First-principles data

1. rubidium manganese telluride (Rb2Mn3Te4) (P42/mcm, no. 132): r2SCAN+rVV10 magnetization M 0.0 μB per atom
2. Rb2Ag2SiTe4 (Ibam, no. 72): r2SCAN+rVV10 magnetization M 0.0 μB per atom